First-principles data

When the point defect Sc_Ba in RuLaBa2O6 (P-1) (sublattice concentration 1/6) is calculated with LC-ωPBE (remark: not the ground state), the computed energy gap between occupied and unoccupied states is 6.364 eV, the total spin moment ms of the cell is 8 μB and the maximum local spin moment is 1.960 μB. When the (11-20) KPF6 surface (R-3) (film 11.0 angstroms in thickness) is calculated with r2SCAN+D3(BJ)-ATM, the E_vac − E_CBM is 1.09 eV. When the point defect V_Ru (q = 0) in Ru2BiLaO6 (Imm2) (30 atoms per supercell) is calculated with r2SCAN+D3(BJ), the electronic density of states near the Fermi level (within about 0.4 eV) is 0.315 states/eV per atom, the DOS spin polarization near EF is -83.68 %, the total spin moment ms of the cell is 7.999 μB and the maximum local spin moment is 1.087 μB. When the point defect V_Zr (q = 0) in Zr2Hf6N (Fm-3m) (36-atom supercell, referenced to the pure elements) is calculated with PET-OMAD-S (machine-learned potential), the formation enthalpy is 2.36 eV. When CaNi3Si2 (P6/mmm) is calculated with DFT (r2SCAN), the lattice parameter a is 5.173 Å and the unit cell dimension c is 3.572 Å. When a two-dimensional structure of TaZr2Se6 (R-3) (1L) is calculated with HSE06+D3(BJ) (remark: doubtful: the average over energy may be far from the value at the Fermi level itself, and can even change the other way), the electronic density of states near the Fermi level (within about 0.2 eV) is 0.365 states/eV per atom. When the (100) SnAu2Ba2 surface (Immm) (film 9.5 angstroms in thickness) is calculated with BEEF-vdW, the work function φ is 2.99 eV. We ran vdW-DF-C09 on the point defect Ni_In in bct In (sublattice concentration 1/32) (remark: doubtful: it includes the strain energy of another functional's geometry) and found that its substitutional energy is 0.91 eV. When a neutral H interstitial in WMo2VTe8 (P-6m2) (36-atom cell) is calculated with PBEsol+DMFT, the largest long-lived d-shell local moment in the paramagnetic state is 0.481 μB and the maximum instantaneous local moment of a d shell is 1.911 μB. We ran hybrid DFT (HSE06) on the point defect Si_B (site 2 of 2) in AlB2N3 (P-4m2) (dopant: Si, 25%) and found that its computed largest eigenvalue gap in the neighborhood of the Fermi level is 3.277 eV and its computed energy gap between occupied and unoccupied states is 0.000 eV. We ran DFT (LDA) on a neutral As vacancy in YScAsSe (R3m) (28-atom cell) and found that its electronic density of states near the Fermi level (within about 0.4 eV) is 0.536 states/eV per atom. When the (100) surface of Sb2OS2 (Cmc21) (3.9 Å film) is calculated with WC, the γ_surf is 0.29 J/m². When Zn2AgCu3Sr4 (Cm) is calculated with BEEF-vdW, the electronic density of states near the Fermi level (within about 0.4 eV) is 0.549 states/eV per atom and the mixing enthalpy with respect to Immm Sr2Cu2Zn and Immm Sr2Ag2Zn is 2.117 meV atom⁻¹. When the point defect V_S (q = 0) in FeAgS2 (I-42d) (40 atoms per supercell) is calculated with r2SCAN+rVV10, the total spin moment ms of the cell is 0.000 μB and the maximum local spin moment is 3.508 μB. When Ni2Co8Fe3 (C2/m) is calculated with SCAN+rVV10, the magnetic moment per atom is 1.83 μB per atom. We ran hybrid DFT (HSE06) on a neutral Al vacancy (site 1 of 6) in Al6AsSb5 (Cm) (48-atom cell) and found that its computed largest eigenvalue gap in the neighborhood of the Fermi level is 1.034 eV and its computed energy gap between occupied and unoccupied states is 0.000 eV.